- Bi$_2$O$_2$S (space group #139): PET-OMAD-S (machine-learned potential) (remark: doubtful: the cell is unstable against strain in DFT) bulk modulus B$_0$ 90 GPa
- Ti$_2$W$_5$ (space group #69), uniaxially strained by -1% along [100]: r²SCAN average DOS within approximately ±0.2 eV of the Fermi level 0.780 states/eV per atom
- In$_2$O$_3$ (space group #167), at 15 GPa: r²SCAN calculated band-gap energy 2.30 eV; vs measured: In2O3 (corundum (α), R-3c) at ambient pressure: optical gap 3.7 eV
- InGaNSb (space group #8): rVV10 average first-shell bond length around the Ga site 1.976 Å